PBE predicts that K4MgSb2 (#166) has a calculated density of 2.17 g/cm3 and a cohesive energy of 1.90 eV/atom.

r2SCAN predicts that MgNb3S6 (#148) has a calculated density of 4.31 g/cm3, a cohesive energy of 5.14 eV/atom and a density of states at the Fermi level of 0.452 per eV per atom.

r2SCAN gives cesium hexafluorogermanate (#225) a calculated density of 4.16 g/cm3, a decomposition energy (negative if stable) of -65 meV per atom and a cohesive energy of 4.19 eV/atom. When Cs2GeF6 (Fm-3m) is measured, the density is 4.1 g/cm³ (298 K).

r2SCAN+rVV10 gives Tl2HgSnSe4 (#21) a calculated density of 7.54 g/cm3, a decomposition energy (negative if stable) of 30 meV per atom and a cohesive energy of 2.87 eV/atom. In the lab, Tl2HgSnSe4 (tetragonal, I-42m) shows a density of 7.7871 g/cm³ (X-ray density).

r2SCAN gives NaBaI3 (#63) a calculated density of 4.45 g/cm3, a decomposition energy (negative if stable) of 1 meV per atom and a cohesive energy of 3.22 eV/atom.

r2SCAN gives RbNaCO3 (P63/mmc) a calculated density of 3.36 g/cm3 and a cohesive energy of 4.87 eV/atom.

r2SCAN gives KIn3S4 (I422) a calculated density of 4.16 g/cm3, a decomposition energy (negative if stable) of 83 meV per atom and a cohesive energy of 3.34 eV/atom.

r2SCAN+rVV10 gives RbKGe2Cl6 (#6) a calculated density of 2.80 g/cm3, a decomposition energy (negative if stable) of 1 meV per atom and a cohesive energy of 3.33 eV/atom.

PBE predicts that MgOs2Si (#123) has a calculated density of 12.68 g/cm3, a cohesive energy of 5.77 eV/atom and a density of states at the Fermi level of 0.83 per eV per atom.

r2SCAN gives Zr2Ir (#62) a calculated density of 10.10 g/cm3, a cohesive energy of 6.93 eV/atom and a density of states at the Fermi level of 0.774 per eV per atom.

r2SCAN+U gives lithium nickel vanadate (#63) a calculated density of 4.09 g/cm3 and a decomposition energy (negative if stable) of 16 meV per atom. Experiment gives LiNiVO4 (spinel, Fd-3m) a density of 4.328 g/cm³ (X-ray density).

PBE predicts that CaBe2Ge2 (#129) has a calculated density of 4.21 g/cm3, a decomposition energy (negative if stable) of 31 meV per atom, a cohesive energy of 3.63 eV/atom and a density of states at the Fermi level of 0.15 per eV per atom. As measured, CaBe2Ge2 (P4/nmm) has a density of 4.21 g/cm³ (CaBe2Ge2 type, X-ray diffraction).

r2SCAN+U gives nickel trifluoride (#12) a calculated density of 3.18 g/cm3 and a decomposition energy (negative if stable) of 27 meV per atom.

r2SCAN gives Mn11Fe8CoB19 (#1) a calculated density of 6.72 g/cm3, a cohesive energy of 5.36 eV/atom and a density of states at the Fermi level of 0.391 per eV per atom.

r2SCAN gives MgZrAu2 (#225) a calculated density of 11.30 g/cm3, a decomposition energy (negative if stable) of -41 meV per atom, a cohesive energy of 4.21 eV/atom and a density of states at the Fermi level of 0.46 per eV per atom.

r2SCAN+U predicts that Li2CrCl3F (#12) has a calculated density of 2.51 g/cm3.

r2SCAN predicts that TiNbZn (P63/mmc) has a calculated density of 7.00 g/cm3, a decomposition energy (negative if stable) of 146 meV per atom, a cohesive energy of 4.21 eV/atom and a density of states at the Fermi level of 1.01 per eV per atom.

r2SCAN predicts that NaPdTl (#47) (no spin) has a calculated density of 7.56 g/cm3 and a density of states at the Fermi level of 0.40 per eV per atom.

r2SCAN gives CsNa4Hg (#140) a calculated density of 2.52 g/cm3 and a cohesive energy of 0.99 eV/atom.

r2SCAN+rVV10 predicts that CdSc2Te4 (#227) has a calculated density of 5.35 g/cm3 and a cohesive energy of 3.99 eV/atom.

r2SCAN predicts that CuSi2P3 (#9) has a calculated density of 3.30 g/cm3, a decomposition energy (negative if stable) of -89 meV per atom and a cohesive energy of 4.18 eV/atom.

r2SCAN+rVV10 gives monoclinic chromium(III) chloride a calculated density of 2.96 g/cm3, a decomposition energy (negative if stable) of -301 meV per atom and a cohesive energy of 3.51 eV/atom. Measurements on CrCl3 (phase not stated) find a density of 2.95 g/cm³ (X-ray) and a cohesive energy of 3.19 eV per atom (heats of formation).

r2SCAN+U predicts that NiMn2OsO6 (#14) has a calculated density of 7.23 g/cm3, a decomposition energy (negative if stable) of 76 meV per atom and a density of states at the Fermi level of 0.17 per eV per atom.

r2SCAN gives NaMn2AsS (#10) a calculated density of 3.82 g/cm3, a decomposition energy (negative if stable) of 11 meV per atom and a cohesive energy of 3.52 eV/atom.

r2SCAN+rVV10 predicts that bromine monochloride (#12) has a calculated density of 2.89 g/cm3, a decomposition energy (negative if stable) of 112 meV per atom and a cohesive energy of 1.42 eV/atom.

r2SCAN predicts that Y6NiZnSn (Immm) has a calculated density of 5.37 g/cm3, a decomposition energy (negative if stable) of 32 meV per atom, a cohesive energy of 4.19 eV/atom and a density of states at the Fermi level of 0.63 per eV per atom.

r2SCAN+rVV10 predicts that NdAgSe2 (#166) has a calculated density of 6.80 g/cm3 and a decomposition energy (negative if stable) of 65 meV per atom.

r2SCAN predicts that Nd2MoO4(SeO3)2 (#2) has a calculated density of 5.31 g/cm3 and a decomposition energy (negative if stable) of -13 meV per atom.

r2SCAN gives GdTl (P4/mmm) a calculated density of 10.95 g/cm3, a decomposition energy (negative if stable) of -69 meV per atom, a cohesive energy of 3.53 eV/atom and a density of states at the Fermi level of 0.62 per eV per atom.

r2SCAN+rVV10 predicts that FeSeI (#14) has a calculated density of 4.80 g/cm3 and a cohesive energy of 3.31 eV/atom.

r2SCAN+rVV10 gives LuAlSe3 (Pnma) a calculated density of 5.37 g/cm3, a decomposition energy (negative if stable) of 20 meV per atom and a cohesive energy of 4.81 eV/atom.

r2SCAN predicts that LiTi2V2O6 (#12) has a calculated density of 4.65 g/cm3, a decomposition energy (negative if stable) of 14 meV per atom and a cohesive energy of 6.20 eV/atom.